Calculated properties

Calculations on a surface Si atom (bonded to H and 2 Si, and to Si of the adsorbate; 0.1 Å above the adsorbate-free surface's top heavy atom; one of 2 alike) beside reacted SiH2 (inserted into a surface Si-Si bond) on H-terminated Si(100)-(2×1) (one H per dimer atom) (areal coverage of 0.85 per square nanometer) with r2SCAN on r2SCAN+rVV10 geometries (remark: other products may be lower) yield a Q<sub>Bader</sub> of Si (ground state) of 0.67 e and a final-state partial charge on Si from Bader analysis, including the charge of the core hole of -0.79 e.
With r2SCAN on r2SCAN+rVV10 geometries, we obtain for a surface Si atom (bonded to O and 2 C, and to O of the adsorbate; 1.2 Å below the adsorbate-free surface's top heavy atom) beside reacted O2 (turned into CH3O2 (with CH3 from the slab, on Si)) on α-cristobalite SiO<sub>2</sub>(101) with OSiMe3 and OH coverages of 2.4 and 2.4 nm⁻² (areal coverage of 0.61 per square nanometer) (remark: one of several forms of this termination; other products may be lower) a Q<sub>Bader</sub> of Si (ground state) of 3.00 e and a final-state partial charge on Si from Bader analysis, including the charge of the core hole of 2.52 e.